DFT results

Calculations on tetragonal Ti8ZnC4 (I4/m) with r²SCAN yield a density of 4.732 g/cm³, a mean distance to the nearest neighbour of 2.162 Å, a lattice constant a of 10.57 Å, a lattice constant c of 3.115 Å and a mean distance from the Zn site to its 10 nearest neighbours of 2.990 Å. Calculations on orthorhombic RuPt2NiAl4 (Cmmm) (+2% (010) biaxial strain, out-of-plane dimension fixed) with r²SCAN yield a density of states within about 0.2 eV of the Fermi level of 0.383 states/eV per atom, an energy relative to the unstrained cell of 13.56 meV/atom and a mean in-plane stress, positive in tension of 7.654 GPa.